Compound; Space group; System; Functional; Result
Ag₂MgSiO₄; I4̄; -; TASK; electron band mass 0.43 m_0
Mn₄NiC₂As; P6̄m2; (112̄0) in-plane biaxial strain of +1.6%; PBEsol+DMFT; "largest long-lived d-shell local moment in the paramagnetic state 1.975 μB; largest instantaneous d-shell moment m_inst 2.612 μB"
InAlPBi; P3m1; -; SCAN+rVV10; V/N 27.8 Å³/atom
PbZnBiH; P3m1; -; vdW-DF3-opt2; electronic density of states near the Fermi level (within about 0.2 eV) 0.102 states/eV per atom